loss of one H atom from adsorbed CNH₂ to the N/Ti-terminated TiN(100) surface, leaving CNH* and H* | rev-vdW-DF2 (remark: this method missed its lab check) | activation barrier relative to the adsorbed reactant: 0.86 eV
N-adsorbed NiAl(110) (θ = 17.3 N/nm², initially adsorbate-free surface), reaction N(g) → N(surface), 0.92 nm² supercell | rev-vdW-DF2//r²SCAN+rVV10 (remark: r2SCAN+rVV10 missed its lab check; a rebuilt layer, which a real surface needn't reach) | coverage-averaged reaction energy, 0 → this coverage: -5.63 eV
an extra Bi atom in amorphous SiO2, charge +3, mean over cells' lowest sites | r²SCAN (remark: this method missed its lab check; a learned potential made the glass) | separation of the bismuth atom from its closest neighbor: 2.15 Å
polar orthorhombic (Pca21) Hf₀.₅Zr₀.₅O₂ with Ca on 3.12% of the cation sites and compensating vacancies on 1.56% of the O sites, (111) film, in-plane biaxial strain +3%, a single quasi-random Zr₁₆Hf₁₅CaO₆₃ configuration | HSE06 on r²SCAN+rVV10 geometries (remark: not checked against measurements) | computed bandgap (counting any defect levels): 5.2 eV
substitutional iridium on an tantalum site in a-Ta₂N, averaged over sites | PBEsol on r²SCAN geometries (remark: not checked against measurements; a learned potential made the glass; other atoms move most in some hops; some hops don't start from their lowest state; sites were chosen for an easy hop of the host's atom) | vacancy exchange barrier with a neighboring Ta vacancy: 0.50 eV
scission of surface-bound Mo(CO)₂(NO) into surface-bound Mo(CO)₂ and NO on Mo(321) | optB88-vdW//rev-vdW-DF2 (remark: the same calculation in rev-vdW-DF2 missed its lab check; the saddle has no imaginary mode on a rigid slab) | activation barrier relative to the adsorbed reactant: 0.71 eV
elementary step CH₃N(CH₂)CH₃* + * → N(CH₃)₂* + CH₂* on Al-terminated Al₃Ta(110) | harmonic transition-state theory on r²SCAN+rVV10//rev-vdW-DF2 (remark: the same calculation in rev-vdW-DF2 missed its lab check on barriers) | log10 of the rate constant of the forward reaction in s⁻¹ at 200 °C: -3.3 | log10 of the rate constant of the forward reaction in s⁻¹ at 300 °C: -0.2 | log10 of the rate constant of the forward reaction in s⁻¹ at 400 °C: 1.9 | log10 of the site-normalized backward rate constant in s⁻¹ at unit coverages, 300 °C: -4.4
surface decomposition of SiHI₃* to SiI₃* + H* on the Si termination of NbSi₂(101̄2) | r²SCAN+rVV10//rev-vdW-DF2 (remark: the same calculation in rev-vdW-DF2 missed its lab check; the path may rise further; only an estimate, as no saddle converged) | saddle-point energy with respect to the gaseous reactant: -1.32 eV
amorphous oxide with a metal composition of In:Ga:Zn = 1:3:2, O atom (neighbours Zn at 1.93 Å (which has 4 O), Zn at 2.05 Å (4 O), In at 2.07 Å (4 O), Zn at 2.39 Å (5 O); 2.74 Å from the defect) at interstitial H (charge 0; as H on metal; nearest metals In at 2.2 Å, Ga at 2.7 Å, Ga at 2.9 Å, Zn at 3.0 Å and Zn at 3.0 Å) | r²SCAN (remark: a learned potential made the glass; this form is never the stable one in HSE06) | ¹⁷O isotropic hyperfine coupling constant: -6.9 MHz | ¹⁷O hyperfine tensor eigenvalue closest to zero: 5.7 MHz | ¹⁷O hyperfine tensor eigenvalue of second-largest magnitude: 5.8 MHz | largest-magnitude principal value of the ¹⁷O hyperfine tensor: -32.0 MHz
Pca2_1 ZrO₂ (101) slab in vacuum (6 cation layers), polar axis along c, clean surfaces | r²SCAN+rVV10 (remark: not checked against measurements; it may have no barrier to the lower form; only metastable) | cation sublattice layer spacing L1–L2 (L1 at the positive face of the polarization P): 1.381 Å | cation sublattice layer spacing L2–L3 (L1 at the positive face of the polarization P): 2.046 Å | cation sublattice layer spacing L3–L4 (L1 at the positive face of the polarization P): 1.761 Å | cation sublattice layer spacing L4–L5 (L1 at the positive face of the polarization P): 1.948 Å | cation sublattice layer spacing L5–L6 (L1 at the positive face of the polarization P): 1.614 Å
the reaction cyclo[CH(O)CH2CH2CHCHCH2CH2CH]* → cyclo[CCH2CH2CHCH(O)CH2CH2CH]* + H* on Ir(211) | rev-vdW-DF2 | d(C–H) at the transition state for the bond being cleaved: 1.49 Å | abs(ν_imag) at the TS, rigid slab: 703 cm⁻¹ | net adsorbate charge at the transition state from Bader analysis: -0.52 e | ΔE_ZPE‡ for the forward reaction: -0.11 eV
orthorhombic Pca2_1 HfO₂:La (6.25% of cation sites) with compensating vacancies on 1.56% and additional uncompensated vacancies on 3.12% of the O sites, zero stress, one Hf₃₀La₂O₆₁ special quasirandom structure (SQS) | HSE (remark: not checked against measurements) | a: 5.268 Å | lattice parameter b: 5.051 Å | cell parameter c: 5.095 Å